* amorphous HfF₄ (a-HfF₄), reaction Hf* + 4 F* + SiI4(g) → Hf vacancy + HfF3I(g) + SiFI3(g) at a top Hf atom (originally bonded to 6 F), surface area of 1.39 nm² per cell: HSE06-D3(BJ)//r2SCAN+rVV10 (remark: r2SCAN+rVV10 missed its lab check on which materials etch; one site of one small amorphous model) ΔE_overall per atom removed 2.57 eV
* elemental silicon (Si), cadmium substitutional, charge +1, spin 3/2, about Td symmetry, nucleus: Cd with 4 Si at 2.58 Å, part of the defect and with the most spin: HSE06 Voronoi atomic spin population ρ 0.367 electrons, local s-channel spin population (PAW-sphere projection) -0.014 electrons, atomic p spin population ρp (PAW sphere) 0.213 electrons, Nd↑ − Nd↓ in the atom's PAW sphere 0.032 electrons, f-orbital spin population in the atom's PAW sphere 0.003 electrons